Calculated properties

Task: estimate the HSE06 + SOC result for free holes in langasite-type La3Ga5HfO14.
Answer: Seebeck coefficient at 900 K (doping 1e+18 per cm³) 829 μV/K, Seebeck coefficient at 900 K (doping 1e+19 per cm³) 631 μV/K, Seebeck coefficient at 900 K (doping 1e+20 per cm³) 432 μV/K and Seebeck coefficient at 900 K (doping 1e+21 per cm³) 233 μV/K

Q: What does HSE06 + SOC give for free holes in Ba2TeF2 (space group #139)?
A: The highest power factor over relaxation time (300 K) is 26 ×10¹⁰ W/(m K² s), the highest power factor over relaxation time (600 K) is 56 ×10¹⁰ W/(m K² s) and the highest power factor over relaxation time (900 K) is 78 ×10¹⁰ W/(m K² s).

Q: What does DFT (r2SCAN) give for Ba7Pt(BO3)6 (space group #148)?
A: The highest polar longitudinal frequency is 1342 cm-1.

Q: What does r2SCAN+rVV10 give for ordered W0.5Mo0.5Se2 (space group #164) (at 300 K)?
A: The median free path (heat carriers) is 140 nm, the median speed (heat carriers) is 2.7 km/s and the median lifetime (heat carriers) is 44 ps.